First-principles data

Compound & Symmetry & System & Method & Remark & Result \\
\hline
orthorhombic BiSnCaBa & Pmmm & - & DFT (PBEsol) & - & atomic volume 32 Å3/atom \\
WCo2Cu & I4/mmm & - & MACE-MPA-0 (machine-learned potential) & - & atomic volume 12 Å3/atom \\
BaSr2CaTe4 & P2/m & - & rMS-RPBEl & - & computed direct band gap 2.079 eV \\
rhombohedral ZnBeTe$_2$ & R3m & +1.5% biaxial strain in the (0001) plane & PET-OMAD-S (machine-learned potential) & - & strain energy per atom 3.923 meV atom⁻¹; mean in-plane normal stress in the tension-positive convention 1.631 GPa \\
Na7TaO6 & R3 & - & DFT (PBEsol) & - & static ε$_r$ 12 \\
monoclinic ordered In$_{0.5}$GaAl$_{0.5}$NAs & Pm & at 2 GPa & DFT (r2SCAN) & - & lowest q = 0 optical phonon frequency ν$_{opt}$ (minus sign if imaginary) 54.37 1/cm \\
monoclinic Be$_4$AgLiNa$_2$Sb$_4$ & C2/m & - & AK13 & - & electron effective mass m* 0.34 m0 \\
FeTeSe & Pmn21 & - & DFT (r2SCAN) & without LO-TO splitting & highest Γ-point phonon frequency 287 1/cm \\
MgTl2SiTe4 & I-42m & +3% uniaxial strain along [100], other dimensions held & DD-r2SCANH & - & computed energy gap 1.5 eV \\
trigonal ordered Mg$_{0.5}$Hg$_{0.5}$Se & P3m1 & - & DFT (PBEsol) & without LO-TO splitting & highest Γ-point phonon frequency 289 1/cm \\
ZrGeO4 & I41/a & - & r2SCAN+D3(BJ)-ATM & - & computed energy gap 4.6 eV \\
hexagonal AlCdNiZr & P$\bar{6}$m2 & - & DFT (r2SCAN) & - & crystal density 6.976 g cm⁻³; average nearest-neighbor distance ⟨d$_{NN}$⟩ 2.648 Å; cell parameter a 4.335 Å; lattice constant c 8.464 Å; avg. NN distance at the Cd site (11 neighbors) 2.828 Å \\
hexagonal Ag$_5$Pt & P$\bar{6}$m2 & - & PET-OMat-S (machine-learned potential) & - & G$_{VRH}$ 35.44 GPa; modulus of elasticity (Hill average) 95.79 GPa; C11 170.7 GPa; C12 93.46 GPa; C13 68.61 GPa; C33 167.4 GPa \\
cubic perovskite strontium metasilicate & - & +3% uniaxial strain along [110] & TM & - & computed direct band gap 3.317 eV \\
La5Ga & Cmmm & - & DFT (PBEsol) & doubtful: it relaxed to a cell whose proportions differ from the given one's by over 8% & ΔH$_f$ -0.2 eV/atom \\
tetragonal Al$_4$Pd$_5$Mg & P4/mmm & - & DFT (PBEsol) & - & atomic volume 14 Å3/atom \\